DFT results

crystal	symmetry	system	functional	calculated band gap E_g [eV]	experimental value
intermetallic Ag3AuSn2	P-3m1	using the Pd3AuSn2 cell parameters	HISS	0.00	-
Al3AsSb2	Imm2	-	LMBJ	1.60	-
intermetallic Mo3Ru	Pm-3n	-	HSEsol+SOC	0.00	band gap = 0 eV (A15, a metal, no gap)
B2NP	Pmn21	-	GFN1-xTB (tight binding)	1.96	-